Simulation summary

Ti2TaVS8 (Cmm2), +1.5% biaxial strain in the (100) plane, other dimensions held by PBE → net spin moment 0.13 μB/atom
chalcopyrite CuGaTe2 by r²SCAN+D3(BJ)-ATM → V/N 27.0 Å³/atom
Li4AgF5 (lithium silver fluoride) (I4/mmm, #139) by PBEsol → electron band mass 0.89 mₑ
GaAlSb2 (gallium aluminum antimonide) (P-4m2, #115) by PBE+D3 (remark: doubtful) → electron band mass 0.11 mₑ
InGaSn2O6 (R3) by r²SCAN+D3(BJ) → calculated direct band gap 1.756 eV
Al5P3Sb2 (R3m, #160) by r²SCAN → V/N 23.9 Å³/atom
CuNbO3 (copper niobium oxide) (R-3c, #167), -3% uniaxial deformation along [11-20] by PBE (remark: doubtful: the gap is so narrow that the bands may be inverted) → reciprocal of the direction-averaged inverse hole effective mass 1.986 mₑ
Ca3SeTe2 (P-6m2, #187) by PBEsol → reciprocal of the direction-averaged inverse hole effective mass 0.426 mₑ, shear modulus (VRH average) 25.01 GPa, VRH Young's modulus 62.83 GPa, C11 72.01 GPa, C12 27.58 GPa